{"formula": "ThMgAsN", "sg": "R-3m", "xc": "HSE06 hybrid DFT", "theoretical Eg^dir [eV]": 0.83}
{"formula": "Li7Mg6Pd6AgSn7", "sg": "R3", "xc": "r2SCAN+rVV10", "B0 [GPa]": 79}
{"formula": "LN-type zinc metatitanate", "xc": "HSE06, on the structure from r2SCAN, of the electrons alone, at long wavelengths", "birefringence Δn calculated with HSE06": 0.130, "refractive index n (HSE06)": 2.229}
{"formula": "CaZnTaN3", "sg": "#9", "xc": "HSE06 hybrid DFT", "theoretical band gap Eg [eV]": 3.93}
{"formula": "DyCdGa", "sg": "#186", "xc": "r2SCAN meta-GGA", "G [GPa]": 53, "Young's modulus of elasticity [GPa]": 129}
{"formula": "K5InSe4", "sg": "#14", "xc": "r2SCAN+rVV10", "magnetic moment per atom [μ_B/atom]": 0.00}
{"formula": "Li3AgPb2Te4", "sg": "P3m1", "xc": "r2SCAN+rVV10", "volume [A^3/atom]": 27.8}
{"formula": "TiVO3", "sg": "#33", "xc": "r2SCAN+U", "theoretical band gap Eg [eV]": 0.86}
{"formula": "Cu4Si2SeS5", "sg": "#1", "xc": "r2SCAN meta-GGA", "ΔEf [eV atom⁻¹]": -0.51}
{"formula": "SrThAsP (10-17) surface", "sg": "#160", "xc": "r2SCAN+rVV10", "specific surface energy [J/m^2]": 1.01}
{"formula": "BaPr2Te2F4", "sg": "#139", "xc": "r2SCAN meta-GGA", "remark": "4f moments left out", "magnetic moment per atom [μ_B/atom]": 0.00}
{"formula": "indium vanadate (InVO4)", "sg": "#141", "xc": "HSE06 hybrid DFT", "theoretical Eg^dir [eV]": 4.16}
{"formula": "SrW4C4", "sg": "#87", "xc": "r2SCAN meta-GGA", "B0 [GPa]": 213}
{"formula": "MnCrVO6", "sg": "#102", "xc": "r2SCAN+U", "ΔEf [eV atom⁻¹]": -2.15}
{"formula": "AlHf3S6", "sg": "#141", "xc": "r2SCAN+rVV10, from the optical spectrum", "Drude plasma energy ħω_p [eV]": 2.13}
{"formula": "WTc3 (212) surface", "sg": "#131", "xc": "r2SCAN meta-GGA", "specific surface energy [J/m^2]": 2.98}
{"formula": "Sc3Hf6Ir6PdPt2Bi3Sb6", "sg": "Imm2", "case": "gap: HSE06, wavelength: 365, period: 100, width: 28, height: 150", "xc": "r2SCAN with the gap of HSE06, with independent particles", "index of refraction of the film at 365 nm": 4.01, "imaginary part of the film's refractive index at 365 nm": 2.49}
{"formula": "Hf2Nb3Cu2", "sg": "Cmmm", "xc": "r2SCAN meta-GGA", "calculated density [g/cm3]": 10.46, "formation energy with respect to competing phases [meV per atom]": 137, "cohesive energy [eV atom⁻¹]": 5.65, "N(EF) [per eV per atom]": 0.99}
{"formula": "FePt2SbO8", "sg": "#71", "case": "temperature: 300", "xc": "Boltzmann equation in the hybrid HSE06", "average phonon linewidth-to-frequency ratio at 300 K from the Boltzmann transport equation with HSE06 [%]": 0.68, "HSE06 BTE fraction of phonon thermal conductivity arising from intermode tunneling at 300 K [%]": 0.61}
{"formula": "Na2Sr2(SO4)3", "sg": "#199", "xc": "HSE06 hybrid DFT", "theoretical Eg^dir [eV]": 7.20, "theoretical band gap including spin-orbit coupling [eV]": 7.12, "calculated density [g/cm3]": 3.08, "formation energy with respect to competing phases [meV per atom]": 45}
{"formula": "ZnHfN2", "sg": "#156", "case": "temperature: 300", "xc": "HSE06 hybrid DFT", "κph at 300 K along the most thermally conductive direction, from the BTE at the HSE06 level [W/(m·K)]": 10.72, "direction-averaged LTC in the isotopically pure limit at 300 K (phonon BTE at the HSE06 level) [W/(m·K)]": 10.04, "four-phonon scattering rate normalized to the total rate for heat-carrying phonons at 300 K (BTE at the HSE06 level) [%]": 8.9, "phonon mean-free-path at a normalised accumulated thermal conductivity of 0.5 at 300 K (Peierls–Boltzmann equation, HSE06) [nm]": 39.3, "lattice thermal conductivity κa at 300 K (Boltzmann transport, HSE06 hybrid functional) [W/(m·K)]": 10.72, "HSE06-BTE κl ∥ b at 300 K [W/(m·K)]": 10.72}
{"formula": "Ruddlesden–Popper Sr3V2O7", "xc": "r2SCAN+U", "B0 [GPa]": 144}
{"formula": "Ta2NbRe2 (110) surface", "sg": "#139", "xc": "r2SCAN meta-GGA", "specific surface energy [J/m^2]": 3.17}
{"formula": "Be9O6N2", "sg": "#194", "xc": "r2SCAN meta-GGA", "ion-clamped dielectric constant (r²SCAN)": 3.28}